Simulation summary

Compound	Space group	Case	Functional	Result
Sn2Cd2SiO8	C2/m, #12	at p = 7.5 GPa	DFT (r2SCAN)	length of lattice vector a 12.70 Å; b-axis length 3.086 Å; unit cell dimension c 9.729 Å; theoretical density 6.564 g/cc; nearest-neighbor distance averaged over all atoms 1.925 Å; minimum first-shell coordination distance d_min of Sn 1.948 Å
AuCoBa2N	P4/mmm, #123	-1% biaxial strain parallel to (001)	DFT-PBEsol	volume per atom 22 Å3/atom